Within transition-state theory on r2SCAN-D4//ωB97M-V, the gas-phase reaction Al(acac)3 + H2O → Al(OH)(acac)2 + Hacac (acac: acetylacetonato) (remark: not checked against measurements; the saddle lies below the separated products; the barrier from the reactants' complex may be much higher) is found to have a log10 k_eff (s⁻¹) per molecule at 100 Pa co-reactant pressure and 200 °C of -6.5, a log10 k_eff (s⁻¹) per molecule at 100 Pa co-reactant pressure and 300 °C of -4.9 and a log10 k_eff (s⁻¹) per molecule at 100 Pa co-reactant pressure and 400 °C of -3.8.